According to ωB97X-D3(BJ), the gas-phase abstraction Ti(N(CH3)2)2Cl2 + NH2 → Ti(CH3NCH2)(N(CH3)2)Cl2 + NH3 has a Hirshfeld partial charge on the Ti atom of the first product of 0.38 e, an interatomic distance R(N-H) of the newly created bond in the second product of 1.01 angstrom, a N–H Mayer bond order in the second product (new bond) of 1.00 and a net charge on N in the second product from Hirshfeld population analysis of -0.33 e. At the r2SCAN+rVV10 level, initially bare rutile SnO2(110), after replacing 1.6 O per nm² by S (1.29 nm² cell) (remark: sensitive to the slab's thickness) shows a ⟨q_Bader⟩ before modification, surface Sn sites taking up 1 added S of 2.57 e, a mean net atomic charge (Bader) after modification, surface Sn with 1 added S neighbours of 2.40 e, an initial mean bond distance to back-bonded O neighbours, intact bonds, for surface Sn that takes up 1 added S of 2.104 angstrom and a mean d(Sn–O) of intact back bonds, post-modification, surface Sn with 1 added S of 2.102 angstrom. According to r2SCAN-D4//ωB97X-D3(BJ), the gas-phase protolysis MoI4 + (CH3)3CNH2 → Mo((CH3)3CNH)I3 + HI (remark: the same calculation in ωB97M-V missed its lab check on activation energies) has an activation enthalpy at 298 K relative to the separated reactants on the triplet surface of 33.8 kJ mol⁻¹. According to PBEsol ΔSCF on r2SCAN geometries, Al on Si's site next to Cl on C's site in 4H-SiC in P63mc (4H polytype, charge +2, on the Si site with 4 C at 1.88 to 1.89 Å and the C site with 4 Si at 1.89 Å, atom: Cl with 3 Si at 2.27 Å and 1 Al at 2.38 Å, part of the defect) (remark: such values missed their lab check, which had only other elements) has a Cl 2p core-level shift with respect to Cl_C in the +3 charge state of -0.38 eV. At the PBEsol on HSE06 geometries level, the complex formed by N-site P and Ga-site Mn in gallium nitride (GaN) (charge 0, spin 2, about C3v symmetry, nucleus: Ga with 4 N at 1.93 to 1.98 Å, 2.86 Å from the atom with the most spin, mean of 3 alike) (remark: the sign means little, as η is near 1) shows a C_Q(⁶⁹Ga) of 7.52 MHz. At the r2SCAN on r2SCAN+rVV10 geometries level, a C atom (bonded to H and 2 C; one of 5 alike) of intact adsorbed SiPh(OMe)3 on amorphous Al2O3 with 7.2 OH groups/nm² (coverage 0.45 per nm²) (remark: one small patch, and a learned potential made the glass; the surface is metastable, as it has a lower form) shows a ground-state QTAIM charge of C of -0.13 e, a Q_Bader of C (final state, incl. core-hole charge) of -1.22 e, a gain in QTAIM electron population of the adsorbate due to the core hole (exaggerates the charge transfer) of 0.07 and a range of initial-state C 1s core-level shifts among like atoms (max − min) of 0.22 eV. At the r2SCAN ΔSCF level, an In atom (neighbours O at 2.07, 2.12 and 2.17 Å; H at 1.73 Å; nearest metal Zn at 3.23 Å; 1.73 Å from the defect) at an O vacancy holding one H (charge -1; as H on metal; the missing O was bonded to 3 In and 1 Zn; nearest metals Zn at 1.8 Å, In at 1.9 Å, Zn at 2.0 Å, In at 2.8 Å and In at 3.7 Å) in amorphous InZnO_x (In/Zn = 1/3) (remark: not checked against measurements; a learned potential made the glass; it may ionize in a larger cell; metals trap two of the electrons, and in HSE06 such forms are almost never as stable as charge +1; includes a lasting rearrangement of the glass; without the cell's charged background, about 0.2 eV higher per unit of positive charge) shows an indium 3d core-level binding energy minus its mean value in the film without defects of -0.36 eV. At the HSE06-D3(BJ)//r2SCAN+rVV10 level, the etch step (*Si)2(*SiF)SiF → the surface without it + SiF2(g) (SiF2 leaving, with its neighbour's F; biaxially strained by +2%) on fluorine-passivated Si(100)-2×1 surface with one fluorine atom on each dimer atom (1.23 nm² cell) (remark: r2SCAN+rVV10 missed its lab check on desorption; for the first to leave a perfect terrace) shows a reaction energy to separated products of 5.23 eV and an E_des of the gaseous product of 0.43 eV.